{"compound": "thermal Mo ALD on Mo(321) from cyclopentadienylmolybdenum dicarbonyl nitrosyl followed by HCOOH", "system": "doses: 10 Pa for 2 s then 100 Pa for 10 s, with 5 s purges", "method": "a mean-field microkinetic model on optB88-vdW//rev-vdW-DF2 (worse than guessing on published processes)", "remark": "this model missed its lab check; every site acts as a step edge in the model; the model has no sink for the precursor's carbon, so any that stays limits growth; saturation is unsure, as dense layers rebuild the surface; no growth of Mo, with solid C favoured; that may be false, as this functional puts deposition too far uphill; not yet steady", "net number of Mo atoms deposited per unit area per cycle at 100 °C [atoms/nm²]": 0.00}
{"compound": "GaN", "system": "point defect Mn_Ga, total magnetic moment 3 μB for q = +1 and 4 μB for q = 0", "method": "HISS", "remark": "such barriers missed their lab check, and real ones can be far lower", "Marcus-theory energy barrier to electron capture, initial charge +1 [eV]": 2.38, "Marcus hole-capture barrier, q = 0 [eV]": 0.01}
{"compound": "amorphous InGaZnO4 with a low mass density of 5.24 g cm⁻³", "system": "O atom (neighbours Ga at 1.88 Å (which has 3 O), Ga at 1.88 Å (4 O), Zn at 2.08 Å (4 O), Zn at 2.34 Å (4 O); 2.84 Å from the defect) at an O vacancy holding one H (charge +1; as H on metal; the missing O was bonded to 1 In, 1 Ga and 1 Zn; nearest metals Ga at 1.5 Å, Zn at 2.4 Å, In at 3.3 Å, Zn at 3.4 Å and Zn at 3.4 Å)", "method": "HSE06 on r²SCAN geometries", "remark": "such values missed their lab check; a learned potential made the glass", "¹⁷O QCC (C_Q) [MHz]": 4.13, "quadrupolar asymmetry parameter ηQ": 0.59}
{"compound": "hydroxylated m-HfO2(-111) slab with 2.3 singly coordinated and 2.3 bridge-bonded OH groups per nm² of surface", "system": "C atom (bonded to 2 H, O and C; one of 3 alike) of intact adsorbed (3-aminopropyl)triethoxysilane, 0.76 nm⁻² coverage", "method": "r²SCAN+rVV10", "remark": "partly dissociated, with a bond stretched by over 18%; a bond of the surface opens", "length of the shortest carbon–hydrogen bond [angstrom]": 1.09, "max. C-H bond distance [angstrom]": 1.11, "internuclear distance of the carbon-oxygen bond [angstrom]": 1.41, "length of the C–C bond [angstrom]": 1.51, "height relative to the topmost heavy atom of the surface before adsorption [angstrom]": 1.4}
{"compound": "bare 4H-SiC(11-20)", "system": "surface C atom (bonded to 4 Si; 1.5 Å below the surface's top heavy atom; one of 8 alike)", "method": "r²SCAN on r²SCAN+rVV10 geometries", "ground-state QTAIM charge of C [e]": -2.72, "net Bader charge of the core-ionized carbon atom, core-hole charge included [e]": -2.37}
{"compound": "the gas-phase dissociative ionization e⁻ + ZnMe(OSiMe3) → ZnMe⁺ + OSiMe3 + 2 e⁻", "method": "PBE0-D3(BJ)//ωB97X-D3(BJ)", "remark": "not checked against measurements", "thermochemical onset at 0 K [eV]": 11.72}
{"compound": "amorphous SiO2 with 4.1 OH per nm²", "system": "bis(cyclopentadienyl)ruthenium adsorbed on a full inhibitor layer of bis(dimethylamino)dimethylsilane (bound by SiMe2(NMe2)2 + H* → SiC4H12N* + C2H7N; 2.1 per nm²), 1.45 nm² cell, gas at 10 Pa", "method": "transition-state theory on rev-vdW-DF2//r²SCAN+rVV10", "remark": "not checked against measurements; one patch of a glass that a learned potential made; the slab has a lower form; with estimated vibrations", "log10(equilibrium coverage) of the molecularly adsorbed species at 250 °C, as a fraction of sites and with reactions neglected": -6.5}
{"compound": "an isolated pair of neutral Kr and Zr atoms", "system": "lowest electronic state found, relative to the separate atoms", "method": "scalar-relativistic LDA", "remark": "not checked against measurements", "V(r = 0.7 Å) [eV]": 701.9, "V(r = 0.8 Å) [eV]": 441.4, "V(r = 0.9 Å) [eV]": 288.4, "V(r = 1 Å) [eV]": 191.5, "V(r = 1.1 Å) [eV]": 129.0, "V(r = 1.2 Å) [eV]": 88.07}
{"compound": "aqueous reaction H3PO4 + Si(OH)2(NHSiH3)(OP(O)(OH)2) → SiH3(NH2) + Si(OH)2(OP(O)(OH)2)2", "system": "1 mol dm⁻³ in pure water, undissociated forms, no explicit solvent", "method": "DLPNO-CCSD(T)/CBS//B3LYP-D4 plus ωB97M-V/SMD solvation", "remark": "checked against only a few measurements", "reaction free energy at 25 °C [kJ mol⁻¹]": -42.6}
{"compound": "WOF2 adsorbed on W(110)", "method": "optB88-vdW//rev-vdW-DF2", "remark": "the same calculation in rev-vdW-DF2 missed its lab check on binding energies", "harmonic Gibbs free energy of adsorption at 10 Pa and 200 °C [eV]": -3.22, "harmonic Gibbs free energy of adsorption at 10 Pa and 300 °C [eV]": -2.94, "harmonic Gibbs free energy of adsorption at 10 Pa and 400 °C [eV]": -2.66}
{"compound": "Rh_2/β-Si3N4(10-10) with surface NH2 and NH densities of 4.5 and 4.5 nm⁻², respectively", "system": "most stable flat-lying geometry", "method": "r²SCAN+rVV10", "remark": "may include a change of the surface itself", "shortest Rh-Rh distance in the cluster [angstrom]": 2.46, "shortest bond length to surface H [angstrom]": 2.08, "cluster net charge from Bader analysis [e]": -0.11, "net spin magnetisation of the cluster by Hirshfeld partitioning [μ_B]": 1.9, "adhesion energy relative to the free cluster frozen in its supported geometry (positive = bound) [eV]": 2.53}
{"compound": "AlSb", "space_group": "F-43m", "system": "S on Sb's site at the intrinsic stacking fault on (111), charge +1, relative to its site in the bulk on the polar fault's lower-energy side", "method": "HSE06 on r²SCAN geometries (VASP)", "remark": "not checked against measurements; uncertain by about 0.005 eV from the potential step across the fault", "relative defect energy ΔE at a hexagonal (h) site 0.5 Å from the fault mid-plane towards the anion-polar face [eV]": 0.004, "relative energy of the site with local hexagonal stacking 3.1 Å from the fault midplane on the cation-face side [eV]": 0.003}